Crystal	Space group	Case	Method	Result
Pb₅ZnSe₆	C2/m	+3% uniaxial strain parallel to [001]	HSE06 hybrid DFT	calculated energy band gap 1.02 eV
Mg₂Y₃Tl	P3̄m1	-	WC	formation energy -0.25 eV per atom